Simulation summary

[r2SCAN meta-GGA] Ti4AlC3 [P63/mmc], dilute Au solute: heat of solution of Au = -0.12 eV, heat of solution of Au at saturation = 0.56 eV, change of volume by one atom of Au = 0.4 Å³
[r2SCAN meta-GGA] Nb3B2 [P4/mbm], dilute Au solute: heat of solution of Au = 1.33 eV, heat of solution of Au at saturation = 1.57 eV, change of volume by one atom of Au = -0.3 Å³